Computed values

Compound, Symmetry, System, Method, Density of states N(E) averaged over approximately E_F ± 0.4 eV [states/eV per atom]
WMoCuAl₅, Cmmm, "neutral Nᵢ defect, biaxial ε_∥ = +1.5%, (110) plane in the ordered lattice's basis, cell size 32 atoms", DFT-PBE, 0.222
Ti4CN3, P4/mmm, "neutral C vacancy, 32-atom cell", DFT-PBE, 0.392